Computed values

* CoMnS$_2$ [P3m1]: r2SCAN density 3.76 g/cm3, energy above the lowest-energy combination of other phases 27 meV atom⁻¹, atomization energy per atom 4.25 eV per atom
* RbKAu2Te2 [Pmma]: r2SCAN+rVV10 density 6.25 g/cm3, atomization energy per atom 3.11 eV per atom
* double perovskite Cs$_2$AgFeBr$_6$: r2SCAN+U density 4.76 g/cm3, energy above the lowest-energy combination of other phases 9 meV atom⁻¹
* GaAlGe$_2$Te$_2$ [P$\bar{3}$m1]: r2SCAN density 4.75 g/cm3, energy above the lowest-energy combination of other phases 5 meV atom⁻¹, atomization energy per atom 3.44 eV per atom
* K$_2$WTcO$_6$ [P4/mmm]: r2SCAN density 6.28 g/cm3, atomization energy per atom 5.45 eV per atom
* RhO(OH) [P2$_1$2$_1$2$_1$]: r2SCAN density 6.89 g/cm3, atomization energy per atom 4.38 eV per atom
* RbZr$_2$F$_9$ [P321]: PBE density 2.80 g/cm3, atomization energy per atom 5.57 eV per atom
* GdPt$_2$Cd$_5$ [Amm2]: r2SCAN density 10.81 g/cm3, energy above the lowest-energy combination of other phases 40 meV atom⁻¹, atomization energy per atom 3.06 eV per atom, electronic density of states at the Fermi level N(E$_F$) 0.40 per eV per atom
* Eu$_2$Pd$_6$B [Fm$\bar{3}$m]: r2SCAN density 10.54 g/cm3, energy above the lowest-energy combination of other phases -46 meV atom⁻¹, atomization energy per atom 4.59 eV per atom, electronic density of states at the Fermi level N(E$_F$) 0.99 per eV per atom
* P$_2$SeS$_2$ [Cm]: r2SCAN+rVV10 density 2.62 g/cm3, energy above the lowest-energy combination of other phases 68 meV atom⁻¹, atomization energy per atom 3.29 eV per atom
* WON [P2$_1$/c]: r2SCAN density 11.73 g/cm3, energy above the lowest-energy combination of other phases 126 meV atom⁻¹, atomization energy per atom 6.42 eV per atom, electronic density of states at the Fermi level N(E$_F$) 0.37 per eV per atom
* LiSiAsTe [Pca2$_1$]: r2SCAN+rVV10 density 3.99 g/cm3, energy above the lowest-energy combination of other phases 47 meV atom⁻¹, atomization energy per atom 3.47 eV per atom
* Au4In [I4/m]: PBE density 16.01 g/cm3, atomization energy per atom 2.99 eV per atom, electronic density of states at the Fermi level N(E$_F$) 0.30 per eV per atom
* CuAl$_2$Cl$_7$ [C2]: r2SCAN+rVV10 density 2.51 g/cm3, energy above the lowest-energy combination of other phases 37 meV atom⁻¹, atomization energy per atom 3.66 eV per atom
* Mn3Fe2O8 [C2/m]: PBE+U density 4.27 g/cm3
* MnTcO3 [R3c]: PBE+U density 5.90 g/cm3